short-circuited Au(001)/BaTiO3(001)/Au(001) capacitor with a tetragonal P4mm film, 16 cation planes thick, ending in TiO2 below and BaO above, fcc Au strained to fit the film, abrupt single-domain model, polarized toward the top interface by RPBE on r2SCAN+rVV10 geometries (remark: not checked against measurements; sensitive to the k-mesh; a band edge is near the Fermi level in r2SCAN+rVV10, so carriers may spill into the film) => out-of-plane electric field in the film (negative if it opposes the polarization) 0.4 MV/cm